DFT results

According to hybrid DFT (HSE06), BiCaO$_3$ (space group P2$_1$/c) has a volume of 14 Å³ per atom.
According to DFT (r2SCAN), Pd5AlP (space group P4/mmm) has a density of 9.55 g/cm3, an energy relative to the most stable decomposition products of -31 meV/atom, a crystal binding energy relative to isolated atoms of 4.60 eV per atom and a DOS at E$_F$ of 0.13 per eV per atom.
At the r2SCAN+D4 level, Sb$_4$Se$_3$ (space group R-3m) shows a bulk modulus K of 33 GPa.
According to DFT (r2SCAN), the (001) surface of K4BaNb5O15 (space group P4/mmm) (slab: large) has a hydrogen adsorption energy calculated with the r²SCAN functional of 0.29 eV.